the gas-phase dissociative ionization e⁻ + GaMe2(NMe3) → GaMe2⁺ + NMe3 + 2 e⁻ was studied in r²SCAN-D4//ωB97X-D3(BJ) (remark: not checked against measurements), where its thermochemical reaction threshold ΔE(0 K) equals 6.78 eV.
Within B2GP-PLYP-D3(BJ)//ωB97X-D3(BJ), the gas-phase ion-pair process e + S2F2 → SF⁺ + SF⁻ + e (parent molecule: disulfur difluoride) (remark: not checked against measurements) is found to have a thermochemical reaction threshold ΔE(0 K) of 11.10 eV.
Within r²SCAN-D4//ωB97X-D3(BJ), dissociative electron capture by gaseous GeH(OH)2 to give Ge(OH)2 + H⁻ (remark: not checked against measurements) is found to have a thermochemical reaction threshold ΔE(0 K) of 0.52 eV.
Within CCSD(T)//ωB97X-D3(BJ), the reaction NHF(g) + e⁻ → NF⁺(g) + H(g) + 2e⁻ (remark: not checked against measurements) is found to have a thermochemical reaction threshold ΔE(0 K) of 15.35 eV.
Within CCSD(T)//ωB97X-D3(BJ), dissociative electron capture by gaseous TaOF2 to give TaF2 + O⁻ (remark: not checked against measurements; a ground state's spin is unsure) is found to have a thermochemical reaction threshold ΔE(0 K) of 6.62 eV.
the gas-phase electron-impact dissociative ionization e + CuCl(C2H4) → CuCl⁺ + C2H4 + 2e was studied in CCSD(T)//ωB97X-D3(BJ) (remark: not checked against measurements), where its thermochemical reaction threshold ΔE(0 K) equals 11.94 eV.
the gas-phase ion-pair formation e⁻ + IrCp(CO)(NCMe) → IrCp(NCMe)⁻ + CO⁺ + e⁻ (NCMe: acetonitrile) was studied in ωB97M-V//ωB97X-D3(BJ) (remark: not checked against measurements), where its thermochemical reaction threshold ΔE(0 K) equals 16.17 eV.
the reaction SiF(NH2)3(g) + e⁻ → SiF(NH2)2⁻(g) + NH2(g) was studied in ωB97M-V//ωB97X-D3(BJ) (remark: not checked against measurements), where its thermochemical reaction threshold ΔE(0 K) equals 3.73 eV.